First-principles data

crystal	symmetry	method	result
C₁₅H₁₀F₃NO₂	No. 4	r2SCAN+rVV10 shifted to the HSE06 gap	direct absorption edge (α = 1 μm⁻¹) 3.68 eV; calculated absorption onset energy minus bandgap 0.01 eV; direct absorption edge (α = 10 μm⁻¹) 3.86 eV; 589 nm absorption coefficient due to k-conserving transitions 0.00 per μm; ideal PCE at 0.5 μm absorber thickness (direct transitions only) 0.6 %
ordered NaBr₀.₂Cl₀.₈	No. 166	r2SCAN shifted to the HSE06 gap	n∞ 1.61; electronic part of the relative permittivity (εel) 2.59; index of refraction n for 589 nm light 1.63; zero-frequency electronic birefringence Δn(0) 0.000; optical anisotropy Δn (589 nm) 0.000; Abbe value 45
Al₄Ca₂Ga₃Mg	No. 115	r²SCAN	free-carrier plasma energy without interband screening 3.88 eV; smallest eigenvalue of the unscreened plasma frequency tensor 1.93 eV; lowest volume plasmon energy Ep 13.32 eV; solar absorptance of an opaque sample 41 %; light transmittance τv of a 10 nm layer 14 %; bandwidth of hyperbolic dispersion 0.28 eV
Se₃V₂	No. 2	r²SCAN	onset of opposite-spin states below the top of the valence band 0.29 eV; opposite-spin conduction band edge above the CBM 0.59 eV